- undercoordinated Si atom with three C neighbours near the interface of 4H-SiC/SiO2 on the polar faces of the 4H-SiC, 0.8 Å into the 4H-SiC from interface 1, the Si face, (0001), of 4H-SiC against SiO2, total charge +1, reaction: Si-H → bare Si + H in a nearby bond: hybrid DFT (HSE06) (remark: one path at one site in one model; a route with other bond changes is lower; an end point may not be fully relaxed; this method missed its lab check) energy of the transition state relative to the neutral passivated site alone and a hole at the valence edge of 4H-SiC 2.10 eV
- the gas-phase dissociative ionization e⁻ + TiCl(NH2)2 → Ti(NH2)2⁺ + Cl + 2 e⁻: PBE0-D3(BJ)//ωB97X-D3(BJ) (remark: not checked against measurements) thermodynamic threshold energy at 0 K 11.34 eV
- hydrogen-passivated Si0.5Ge0.5(100)-2×1 surface (one H on each dimer atom), surface Si atom (bonded to H, Si and Ge, and to C of the adsorbate; level with the adsorbate-free surface's top heavy atom) beside reacted AlEt3 (split into C4H10Al (on Ge) and C2H5 (on Si)), θ = 0.82 nm⁻²: r2SCAN on r2SCAN+rVV10 geometries (remark: one random arrangement of the alloy; other products may be lower) ground-state q_Bader(Si) 1.37 e, Bader charge of Si with the core hole (hole charge included) 0.25 e
- Mo/Cl/Mo sandwich with bcc (110) leads and an Cl coverage of 7.1 atoms/nm², bottom-to-top order, close-packed directions parallel: PBEsol + Landauer transport (remark: the same calculation in r2SCAN missed its lab check on sharp joins of pure metals; an idealized interface) RA product 1.11 fΩ m², average reflection probability R 56.9 %, area-normalised Landauer conductance, G/A 0.5142 ×10¹⁵ S/m²